gas-phase dissociative ionization e⁻ + Mo(O)Et → MoO + C2H5⁺ + 2 e⁻; B2GP-PLYP-D3(BJ)//ωB97X-D3(BJ) (remark: not checked against measurements); thermochemical threshold Eth(0 K): 10.83 eV
gas-phase dissociative electron attachment e⁻ + Si(nBu)F2 → Si(nBu)F + F⁻; ωB97M-V//ωB97X-D3(BJ) (remark: not checked against measurements); thermochemical threshold Eth(0 K): 1.70 eV
gas-phase dissociative ionization e⁻ + HfF4(thf) → HfF4 + THF⁺ + 2 e⁻, thf: tetrahydrofuran; r2SCAN-D4//ωB97X-D3(BJ) (remark: not checked against measurements); thermochemical threshold Eth(0 K): 9.94 eV
gas-phase dissociative electron attachment e⁻ + ZrCpMe → ZrMe⁻ + Cp; CCSD(T)//ωB97X-D3(BJ) (remark: not checked against measurements); thermochemical threshold Eth(0 K): 3.92 eV
gas-phase electron-impact dissociative ionization e + CO(OH)2 → C(OH)2⁺ + O + 2e, parent molecule: carbonic acid; CCSD(T)//ωB97X-D3(BJ); thermochemical threshold Eth(0 K): 15.73 eV
electron-attachment-induced cleavage of vapor-phase MoCl6 into neutral MoCl5 and the atomic chlorine anion; PBE0-D3(BJ)//ωB97X-D3(BJ) (remark: not checked against measurements); thermochemical threshold Eth(0 K): -2.21 eV
gas-phase dissociative electron attachment e⁻ + PH(OMe) → PH⁻ + OCH3; CCSD(T)//ωB97X-D3(BJ) (remark: not checked against measurements); thermochemical threshold Eth(0 K): 2.35 eV
dissociative ionization of gaseous InF(OH) by electron impact to give InF + OH⁺ + 2 e⁻; PBE0-D3(BJ)//ωB97X-D3(BJ) (remark: not checked against measurements); thermochemical threshold Eth(0 K): 14.44 eV
gas-phase dissociative electron attachment e⁻ + Ta(NtBu)(NEt2)2 → Ta(NtBu)(NEt2)⁻ + NEt2; B2GP-PLYP-D3(BJ)//ωB97X-D3(BJ) (remark: not checked against measurements); thermochemical threshold Eth(0 K): 3.50 eV
the gas-phase dissociative electron attachment e⁻ + SOBr2 → SOBr + Br⁻; PBE0-D3(BJ)//ωB97X-D3(BJ) (remark: not checked against measurements); thermochemical threshold Eth(0 K): -1.61 eV
gas-phase dissociative electron attachment e⁻ + Hmmp → CH3OCH2C(CH3)2 + OH⁻, parent molecule: 1-methoxy-2-methyl-2-propanol; r2SCAN-D4//ωB97X-D3(BJ) (remark: not checked against measurements); thermochemical threshold Eth(0 K): 2.20 eV
gas-phase dissociative electron attachment e⁻ + AlH3(OMe2) → AlH3⁻ + Me2O; B2GP-PLYP-D3(BJ)//ωB97X-D3(BJ) (remark: not checked against measurements); thermochemical threshold Eth(0 K): 0.70 eV
the gas-phase ion-pair formation e⁻ + TaCl3I → TaCl3⁺ + I⁻ + e⁻; ωB97M-V//ωB97X-D3(BJ) (remark: not checked against measurements); thermochemical threshold Eth(0 K): 7.50 eV
the gas-phase dissociative electron attachment e⁻ + CF3OCHF2 → CHF2O + CF3⁻, parent molecule: difluoromethyl trifluoromethyl ether; PBE0-D3(BJ)//ωB97X-D3(BJ) (remark: not checked against measurements); thermochemical threshold Eth(0 K): 2.72 eV
gas-phase ion-pair formation e⁻ + Mo(cod)(CO)2 → Mo(cod)(CO)⁻ + CO⁺ + e⁻, cod: 1,5-cyclooctadiene; PBE0-D3(BJ)//ωB97X-D3(BJ) (remark: not checked against measurements); thermochemical threshold Eth(0 K): 15.13 eV
gas-phase dissociative electron attachment e⁻ + HfCp(NMe2)2 → Hf(NMe2)2⁻ + Cp; PBE0-D3(BJ)//ωB97X-D3(BJ) (remark: not checked against measurements); thermochemical threshold Eth(0 K): 4.16 eV
electron-attachment-induced cleavage of vapor-phase RuH(CO)2 into neutral Ru(CO)2 and the atomic hydrogen anion; r2SCAN-D4//ωB97X-D3(BJ) (remark: not checked against measurements); thermochemical threshold Eth(0 K): 1.99 eV
gas-phase AlH2⁺ production via e⁻ + AlH2(SiH3) → AlH2⁺ + SiH3 + 2e⁻; r2SCAN-D4//ωB97X-D3(BJ) (remark: not checked against measurements); thermochemical threshold Eth(0 K): 10.02 eV
gas-phase dissociative ionization e⁻ + Se(NMe2)(OH) → Se(NMe2)⁺ + OH + 2 e⁻; ωB97M-V//ωB97X-D3(BJ) (remark: not checked against measurements); thermochemical threshold Eth(0 K): 10.33 eV
dissociative ionization of gaseous BH2(SiH3) by electron impact to give BH2 + SiH3⁺ + 2 e⁻; CCSD(T)//ωB97X-D3(BJ) (remark: not checked against measurements); thermochemical threshold Eth(0 K): 11.74 eV
ion-pair production in the gas phase (e + SbH2F → SbH2⁺ + F⁻ + e); r2SCAN-D4//ωB97X-D3(BJ) (remark: not checked against measurements); thermochemical threshold Eth(0 K): 9.87 eV
gas-phase DEA pathway of ZrCl4(OH2) with ZrCl4⁻ as the ionic fragment and H2O as the neutral fragment; PBE0-D3(BJ)//ωB97X-D3(BJ) (remark: not checked against measurements); thermochemical threshold Eth(0 K): -1.00 eV
dissociative electron capture by gaseous AlFI2 to give AlI2⁻ and atomic fluorine; r2SCAN-D4//ωB97X-D3(BJ) (remark: not checked against measurements); thermochemical threshold Eth(0 K): 3.90 eV
dissociative electron attachment to gas-phase BrF yielding F⁻ and Br; CCSD(T)//ωB97X-D3(BJ) (remark: not checked against measurements); thermochemical threshold Eth(0 K): -0.85 eV